DFT results

ScGa3O6 in R-3m by r2SCAN → formation enthalpy -2.45 eV per atom
Ca₄Si₂Sr in Pbam by r2SCAN → formation enthalpy -0.30 eV per atom
AsLa₅Ni₂ in C2/c by r2SCAN → formation enthalpy -0.58 eV per atom
Ta2MoN5 in Immm by r2SCAN → formation enthalpy -0.78 eV per atom
SrV2O5 in C2/c by r²SCAN+U → formation enthalpy -2.65 eV per atom
tetragonal scheelite bismuth orthovanadate by r²SCAN+U+rVV10 → formation enthalpy -2.05 eV per atom
BGeMnO₅ in P2₁/c by r²SCAN+U → formation enthalpy -2.13 eV per atom
Al₂InMn in P4/mmm by r2SCAN → formation enthalpy -0.02 eV per atom
Ba3YN3 in R3m by r2SCAN → formation enthalpy -0.84 eV per atom
Ca₂CuMo in P4/nmm by r2SCAN → formation enthalpy 0.26 eV per atom
HgMg₂O₃ in Pmmn by r²SCAN+rVV10 → formation enthalpy -2.04 eV per atom
Mo₅N₆ in P6₃/mcm by r²SCAN+rVV10 → formation enthalpy -0.54 eV per atom